Simulation summary

compound	symmetry	case	functional	remark	ionization energy [eV]
ScTlS2(0001)	P63/mmc	-	r2SCAN	-	4.30
barium orthovanadate (Ba3V2O8)	R-3m	(0001) facet	r2SCAN+rVV10	-	4.74
brown phase CuNd2BaO5(101)	-	-	r2SCAN	4f levels left out	3.57
NaAcS2	R-3m	(0001) surface	r2SCAN	-	4.32
AlMg2AgS4(110)	Pmn21	-	r2SCAN	-	6.17
SnGd2O5(210)	Pnma	-	r2SCAN	-	6.25
ordered PbTe0.5S0.5(10-14)	R-3m	-	r2SCAN+rVV10	-	4.67
Al4CdAs4S(11-20)	R3m	-	r2SCAN	-	5.69
YZnPO	P4/nmm	(102) surface	r2SCAN+rVV10	-	4.12
Zr2HfN4(130)	Cmc21	-	r2SCAN	-	3.79
PdCs2As2(010)	Cmcm	-	r2SCAN	-	1.83
Ca3WO6	P21/c	(010) surface	r2SCAN	-	6.03